DFT results

1. monoclinic HfO<sub>2</sub> (space group P2<sub>1</sub>/c), substitutional palladium impurity at the hafnium site, total spin moment of 1 μB in the +1 charge state and 0 μB in the 0 charge state: HISS + one-dimensional multiphonon theory with HSE06 coupling (remark: the host also self-traps holes; such values missed their lab check badly, and real capture can be far faster) σ<sub>p</sub> (direct multiphonon, 300 K, q = 0) 8.8e-15 cm²
2. β-Si<sub>3</sub>N<sub>4</sub> (space group P6<sub>3</sub>/m), substitutional arsenic impurity at the nitrogen site, at the N site with 3 Si neighbors (average distance 1.74 Å), spin moment 1 μB in the -3 charge state and 0 μB in the -4 charge state: r2SCAN + one-dimensional multiphonon theory with HSE06 coupling (remark: it has rearranged away from the named sites; one charge is never the lowest (negative U); an unsure charge correction; the repulsion is overstated; such values missed their lab check badly, and real capture can be far faster) direct multiphonon-emission cross section for conduction-band electron capture at 300 K, q = -3 2.1e-21 cm²